Simulation summary

Formula & Symmetry & System & Functional & DOS near E$_F$ (about ±0.4 eV) [states/eV per atom] \\
\hline
LaAu$_4$ZnAl$_2$ & R$\bar{3}$m, No. 166 & - & HSE06 & 0.337 \\
CdPd$_8$Te$_6$ & Pm, No. 6 & middle pair & HSE06 & 0.370 \\